{"compound": "amorphous In-Ga-Zn oxide (In:Ga:Zn = 1:1:4)", "system": "O atom (bonded to 1 Ga and 2 Zn; 3.30 Å from the defect) at interstitial H (charge -1; as a hydroxyl; nearest metals Zn at 2.3 Å, Zn at 2.7 Å, Zn at 2.7 Å, Ga at 2.8 Å and In at 2.8 Å)", "method": "LAK on r²SCAN geometries", "remark": "such values missed their lab check; a learned potential made the glass; metals trap two of the electrons, and in HSE06 such forms are almost never as stable as charge +1; includes a lasting rearrangement of the glass", "¹⁷O NMR quadrupolar coupling parameter C_Q [MHz]": 4.21}
{"compound": "amorphous In2O3", "system": "O atom (bonded to 4 In; 3.61 Å from the defect) at an O vacancy (charge +2; the missing O was bonded to 4 In; nearest metals In at 2.3 Å, In at 2.5 Å, In at 2.5 Å, In at 2.7 Å and In at 3.7 Å)", "method": "LAK on r²SCAN geometries", "remark": "such values missed their lab check; a learned potential made the glass", "¹⁷O NMR quadrupolar coupling parameter C_Q [MHz]": 2.86}
{"compound": "Al(CH3)F2/Pt(111) adsorption system", "method": "rev-vdW-DF2", "remark": "a bond is so stretched that an adsorbate may be little more than its pieces", "smallest bond length between Al of the adsorbate and Pt of the surface [Å]": 2.41, "smallest bond length between C of the adsorbate and Pt of the surface [Å]": 2.12, "intra-adsorbate C–H bond length [Å]": 1.10, "intra-adsorbate Al–F bond length [Å]": 1.67}
{"compound": "a bilayer of GaSe-type Ga2SSe (S-Ga-Ga-Se from the bottom) on H-MoTe2 with its upper layer shifted 5/6 of the cell's long diagonal from AbA AbbA stacking", "system": "sites lettered from the bottom, anions in capitals, strained to a common lattice, AbA BccB is at 1/3", "method": "r²SCAN+rVV10", "remark": "not checked against measurements", "energy relative to AbA BccB stacking [meV per unit cell]": 49.11, "perpendicular distance between facing atomic planes of neighbouring layers [Å]": 3.776, "electrostatic potential difference (vacuum above minus vacuum below) [mV]": 249.6}
{"compound": "gas-phase protolysis of the iridium hexafluoroacetylacetonate Ir(hfac)(CO)2 by HI to IrI(CO)2 + enol Hhfac", "system": "Hhfac: hexafluoroacetylacetone (enol), hfac: hexafluoroacetylacetonate", "method": "ωB97M-V//ωB97X-D3(BJ)", "Eckart tunnelling correction κ for the highest-energy TS at 100 °C": 1, "Eckart tunnelling correction κ for the highest-energy TS at 200 °C": 1, "Eckart tunnelling correction κ for the highest-energy TS at 300 °C": 1, "Eckart tunnelling correction κ for the highest-energy TS at 400 °C": 1}
{"compound": "a-InGaZnO (In:Ga:Zn = 3:2:1)", "system": "Ga atom (neighbours O at 1.88, 1.94, 1.99, 2.14 and 2.19 Å; H at 1.73 Å; nearest metal In at 2.89 Å; 1.73 Å from the defect) at interstitial H (charge -1; as H on metal; nearest metals Ga at 1.7 Å, Ga at 1.9 Å, Ga at 2.8 Å, Ga at 2.9 Å and In at 3.3 Å)", "method": "r²SCAN ΔSCF", "remark": "not checked against measurements; a learned potential made the glass; usually not the lowest form at this charge; without the cell's charged background, about 0.2 eV higher per unit of positive charge", "Ga 2p core-level binding energy shift relative to the Ga average in the defect-free film [eV]": -0.33}
{"compound": "SiC", "space_group": "F-43m, cubic", "system": "Al_Si at the Si core of the 90° Shockley partial dislocation, Burgers vector 1/6⟨112⟩, line along ⟨110⟩, glide plane (111), core structure: glide set, with the double-period reconstruction, one defect per 12.3 Å of line", "method": "r²SCAN", "remark": "this method missed its lab check in Si", "defect–dislocation interaction energy, attraction counted as positive, Fermi energy 0.52 eV above the valence band edge [eV]": 1.35, "defect–dislocation interaction energy, attraction counted as positive, Fermi energy 1.72 eV above the valence band edge [eV]": 0.59}
{"compound": "the reaction Mo(NH3)Cp2* → MoCp2* + NH3* on Mo/N-terminated β-Mo2N(001)", "method": "harmonic transition-state theory on rev-vdW-DF2", "remark": "this method missed its lab check on barriers; an adsorbate's ring lies on the surface, and has nearly left its metal; the barrier may be far too high, as the path may not begin at the reactant's lowest pose", "log10 k_fwd (s⁻¹) at 200 °C": 5.7, "log10 k_fwd (s⁻¹) at 300 °C": 6.9, "log10 k_fwd (s⁻¹) at 400 °C": 7.8}
{"compound": "m-HfO2", "system": "complex formed by O-site C and O-site S (CO–SO), in its lowest form at each charge", "method": "r²SCAN", "remark": "not checked against measurements", "lowest principal value of the elastic dipole tensor for q = -2, EF = E_VBM (positive = expansive) [eV]": 7.6, "middle principal elastic dipole moment at charge -2, Fermi level at VBM (sign convention: positive expands the crystal) [eV]": 19.3, "most positive principal value of the elastic dipole tensor for charge state -2, Fermi level pinned at the VBM (positive for an expansive defect) [eV]": 30.3}
{"compound": "hydroxylated wurtzite ZnO(0001), with 5.6 bridging OH per nm²", "system": "Si atom (bonded to 3 H and Si) of intact adsorbed Si2H6, coverage 0.92 per nm²", "method": "PBEsol ΔSCF on r²SCAN+rVV10 geometries", "remark": "its lab check passed, but had no case like this; the slab has an unscreened polarization field; the slab's own field lowers the top's lines by roughly 0.2 eV against the substrate's; at best metastable, as a reacted form is lower; a bond of the surface opens", "EB(Si 2p3/2) (adsorbate-free surface E_vac = 0, calibrated to one experimental line) [eV]": 103.25}
{"compound": "abstraction reaction AlF3 + GeH3 → AlF2 + GeH3F in the gas phase", "method": "PW6B95-D3(BJ)//ωB97X-D3(BJ)", "remark": "the same calculation in ωB97M-V missed its lab check on activation energies; the saddle lies below the separated products", "ΔH‡(298 K) relative to separated reactants on the doublet surface [kJ/mol]": 44.8}
{"compound": "bare Rh(111)", "system": "band of the antisymmetric N-C stretch of CH3 bonded to N (mixed with the rock of CH3 bonded to N; the higher in wavenumber of 2 such; one mode per cell) at the reacting site before the step NMe2* + H* → HNMe2 (earlier: HNMe2 dissociates at a bond to H), 1.0 nm² cell", "method": "r²SCAN+rVV10", "remark": "not checked against measurements", "IR intensity per cell with the field normal to the surface [km/mol]": 0.0}
{"compound": "regular Si-O bond adjacent to the HfO2/Si(001) interface", "system": "0.1 Å into the Si from interface 2, the lower (001) face of Si against HfO2, total charge 0, reaction: Si-O + H2 → Si-H + H-O", "method": "RPBE", "remark": "one path at one site in one model; the products have a lower arrangement; not checked against measurements", "back-reaction barrier, Eb,rev [eV]": 0.56, "ΔE = E_final − E_initial [eV]": 1.70}
{"compound": "oxygen vacancy in 1:2:1 amorphous In-Ga-Zn oxide (In:Ga:Zn cation ratio)", "method": "r²SCAN", "remark": "a learned potential made the glass; not checked against measurements; the RPA puts such levels lower in energy", "standard deviation of the ε(+2/0) transition level across defect sites [eV]": 0.40, "σ[ε(+2/0)] over sites, any downhill hops included for each charge state [eV]": 0.28}
{"compound": "adsorbate-free Ge(100) with buckled Ge-Ge dimers in a p(2×2) arrangement", "system": "C atom (bonded to 3 H and N; one of 2 alike) of intact adsorbed HNMe2, coverage 0.78 per nm²", "method": "r²SCAN+rVV10", "length of the C–H bond [Å]": 1.09, "length of the C–N bond [Å]": 1.48, "vertical distance above the highest heavy atom of the adsorbate-free surface [Å]": 1.2}
{"compound": "zinc-blende GaAs", "space_group": "F-43m", "system": "Be on Ga's site next to a vacancy of Ga, net spin 3 μB at charge -1 and 2 μB at charge -2, in a metastable form at charge -1", "method": "HSE06 + one-dimensional multiphonon theory", "remark": "the spin is unsure; the pair isn't bound at some charges; from an extrapolated curve; near or past the s-wave limit, so it only shows fast capture; such values missed their lab check badly, and real capture can be far faster", "direct multiphonon hole capture cross-section at 300 K, charge state -2 [cm²]": 3.8e-14, "direct multiphonon hole capture cross-section at 450 K, charge state -2 [cm²]": 6.7e-14, "direct multiphonon hole capture coefficient at 300 K for the defect in charge state -2 [cm³/s]": 5.9e-07, "thermal activation energy of σp near 300 K, hole capture by the defect in charge state -2 [eV]": 0.04}